First-principles data

- Al impurity at the Sigma 11 (113) symmetric tilt boundary about [1-10] in fcc Au, substituting for Au 2.5 Å from the boundary plane, one solute atom per 0.71 nm²: DFT-r2SCAN (remark: this method missed its lab check) impurity segregation energy with respect to the substitutional position in bulk Au (negative = attractive) -0.03 eV